Computed values

Q: What does harmonic transition-state theory on rev-vdW-DF2 give for the reaction Hf(CH3NCH2)(N(CH3)2)2(Cp)* → Hf(N(CH3)2)2(Cp)* + CH3NCH2* on Si-terminated HfSi(210) (axes b < c < a) (remark: this method missed its lab check on barriers; no saddle was found on the path)?
A: The log10(kf/s⁻¹) at 200 °C is 10.9, the log10(kf/s⁻¹) at 300 °C is 11.5, the log10(kf/s⁻¹) at 400 °C is 12.0 and the log10 of the backward rate constant in site⁻¹ s⁻¹ at 300 °C and unit coverages is 3.3.

Q: What does RPBE give for an individual B atom on the (111) surface of Pt (remark: not checked against measurements)?
A: The E_ads (vs. isolated atom, negative = bound) is -6.339 eV.

Task: estimate the r2SCAN+rVV10 result for the removal of one surface atom as AsH3(g) on initially bare GaAs(110), after adsorbing 13.3 H per nm² (1.35 nm² cell) (remark: not checked against measurements; a rebuilt layer, which a real surface needn't reach; an upper bound).
Answer: E_removal (easiest site found, any ligands from the surface) 0.35 eV

Q: What does TASK give for an O vacancy with added NH near the interface of amorphous SiO2 on β-Ga2O3(-201) (1.0 Å into β-Ga2O3 from interface 1) (remark: one site in one model; shallow levels aren't counted; the passivant doesn't stay bonded at the defect; includes a wider rearrangement of the stack; a more oxidized form may be more stable; a charge that is stable in HSE06 wasn't tried in r2SCAN)?
A: The ground-state charge q at the p-type limit (EF = VBM) of β-Ga2O3 is 6 e and the favored defect charge state with the Fermi level at EC of β-Ga2O3 is 0.00 e.

Task: estimate the PBEsol on HSE06 geometries result for an interstitial Ag atom in beta-Si3N4 (charge 0, spin 1/2, about C3h symmetry, nucleus: N with 3 Si at 1.74 to 1.75 Å, 2.86 Å from the atom with the most spin, mean of 6 alike).
Answer: ¹⁴N isotropic hyperfine coupling constant 7.63 MHz, ¹⁴N anisotropic hyperfine constant b (A∥ = a + 2b) 1.18 MHz, ¹⁴N quadrupole coupling constant e²qQ/h -2.12 MHz and atomic spin population (Voronoi partitioning) 0.033 electrons

Task: estimate the rev-vdW-DF2 result for cyclo[CH(SiI3)CHCHCHCH]* on Si/Ti-terminated Ti5Si3(0001) (remark: the program warned about an electronic state; some starts fell apart, so it may be short-lived).
Answer: adsorption zero-point energy difference, adsorbed minus free state -0.05 eV, q_ads (Bader) -1.18 e, work-function difference between the surface with and without the adsorbate, one adsorbate per 1.44 nm² -0.27 eV and highest harmonic wavenumber of the adsorbate 3112 cm-1

Task: estimate the HSE06 on r2SCAN geometries result for an O atom (bonded to 1 In, 1 Ga and 2 Zn at 1.90 to 2.20 Å) in a-In–Ga–Zn–O with cation ratio In:Ga:Zn = 2:1:3 (pristine structure from quench run 6) (remark: such values missed their lab check; a learned potential made the glass).
Answer: ¹⁷O quadrupolar coupling constant C_Q 2.47 MHz

Q: What does r2SCAN give for ZrN (Fm-3m) (compressed along the [100] axis, cell otherwise free to relax) (remark: not checked against measurements; approximate; only a few wavevectors were tested)?
A: The true stress at the onset of the first instability (soft phonon mode) is 124.8 GPa and the compressive engineering strain at first instability is 12.1 %.